Formula, Symmetry, System, Functional, Remark, Result
LaZrNi8B2, P6/mmm, "neutral La-on-Ni antisite defect (6-fold site), 36 atoms per supercell", r²SCAN, -, mean outward shift of the defect site's first shell of neighbours 0.116 Å; largest shift of a host atom 0.229 Å
W3VS7Se, Pm, "neutral S vacancy (site 1 of 7), 24-atom cell", r²SCAN+D3(BJ), -, mean outward shift of the defect site's first shell of neighbours 0.040 Å; largest shift of a host atom 0.139 Å
RuAgBi2O6, R3, "neutral O vacancy defect (site 1 of 2), 30 atoms per supercell", r²SCAN, -, mean outward shift of the defect site's first shell of neighbours 0.077 Å; largest shift of a host atom 0.255 Å
6H-BaFeO3, P63/mmc, "neutral Fe vacancy defect (site 1 of 2), 30 atoms per supercell", r²SCAN, -, mean outward shift of the defect site's first shell of neighbours 0.149 Å; largest shift of a host atom 0.165 Å
V2FeNiSn2, I-42d, "neutral Ni vacancy defect, 24 atoms per supercell", PBEsol, -, mean outward shift of the defect site's first shell of neighbours -0.060 Å; largest shift of a host atom 0.292 Å
BeZnSeTe, Pmm2, "neutral Be-on-Te antisite defect, 32 atoms per supercell", HSE06, -, mean outward shift of the defect site's first shell of neighbours -0.220 Å; largest shift of a host atom 0.640 Å
YTiAu6, Pmm2, "neutral Au vacancy defect (site 2 of 4), 32 atoms per supercell", r²SCAN, -, mean outward shift of the defect site's first shell of neighbours -0.017 Å; largest shift of a host atom 0.283 Å
RbBrCl2, R-3m, "neutral Cl vacancy defect, 48 atoms per supercell", r²SCAN, -, mean outward shift of the defect site's first shell of neighbours -0.152 Å; largest shift of a host atom 0.160 Å
CaMg2Co9, R-3m, "neutral Mg-on-Co antisite defect (site 2 of 3), 36 atoms per supercell", PBEsol, -, mean outward shift of the defect site's first shell of neighbours 0.078 Å; largest shift of a host atom 0.095 Å
CdZn3S4, R3m, "neutral S vacancy defect (site 1 of 4), 32 atoms per supercell", r²SCAN, -, mean outward shift of the defect site's first shell of neighbours -0.188 Å; largest shift of a host atom 0.652 Å
MgTi2Pd9, P4/mmm, "neutral Ti vacancy defect, 48 atoms per supercell", r²SCAN, -, mean outward shift of the defect site's first shell of neighbours 0.010 Å; largest shift of a host atom 0.078 Å
Gd2V2O7, P-1, "neutral V vacancy (4-fold site), 44-atom cell", PBEsol, not the ground state, mean outward shift of the defect site's first shell of neighbours 0.183 Å; largest shift of a host atom 0.537 Å
Pt3NiCuAl3, R3, "neutral Pt-on-Al antisite, 32-atom cell", r²SCAN, doubtful: the result may have an error that comes from the set-up or the analysis, mean outward shift of the defect site's first shell of neighbours 0.022 Å
MgCu2-type ZrFe2, -, "neutral Zr-on-Fe antisite defect, 24 atoms per supercell", PBEsol, -, mean outward shift of the defect site's first shell of neighbours 0.080 Å; largest shift of a host atom 0.095 Å
Ag2AlTe3, Cc, "neutral Ag-on-Al antisite defect, 36 atoms per supercell", PBEsol, -, mean outward shift of the defect site's first shell of neighbours 0.058 Å; largest shift of a host atom 0.093 Å
YMn7O12, Im-3, "neutral Mn vacancy defect (4-fold site), 40 atoms per supercell", r²SCAN, not the ground state, mean outward shift of the defect site's first shell of neighbours 0.214 Å; largest shift of a host atom 0.227 Å
YBiO2F2, P-4m2, "neutral Y-on-Bi antisite defect, 24 atoms per supercell", r²SCAN, -, mean outward shift of the defect site's first shell of neighbours -0.071 Å; largest shift of a host atom 0.124 Å
Ba2SrPd4Sn3, P-4m2, "neutral Pd vacancy (site 3 of 3), 30-atom cell", PBEsol, -, mean outward shift of the defect site's first shell of neighbours -0.092 Å; largest shift of a host atom 0.340 Å
LiYS2, I41/amd, "neutral Y-on-Li antisite, 32-atom cell", r²SCAN, -, mean outward shift of the defect site's first shell of neighbours -0.005 Å; largest shift of a host atom 0.179 Å
RaSr2S3, P-3m1, "neutral Sr-on-Ra antisite defect, 24 atoms per supercell", r²SCAN, -, mean outward shift of the defect site's first shell of neighbours -0.111 Å; largest shift of a host atom 0.111 Å
Ga7P2As3Sb2, P1, "neutral Sb vacancy (site 1 of 2), 28-atom cell", r²SCAN, -, mean outward shift of the defect site's first shell of neighbours -0.363 Å; largest shift of a host atom 0.818 Å
Zr2Nb2C3, R-3m, "neutral Nb-on-Zr antisite defect, 28 atoms per supercell", r²SCAN, -, mean outward shift of the defect site's first shell of neighbours -0.037 Å; largest shift of a host atom 0.042 Å
Ag5CuSn2, Fmm2, "neutral Cu vacancy defect, 32 atoms per supercell", r²SCAN, -, mean outward shift of the defect site's first shell of neighbours 0.000 Å; largest shift of a host atom 0.131 Å
Au3In4, C2/m, "neutral In vacancy defect (6-fold site), 28 atoms per supercell", r²SCAN, -, mean outward shift of the defect site's first shell of neighbours 0.061 Å; largest shift of a host atom 0.129 Å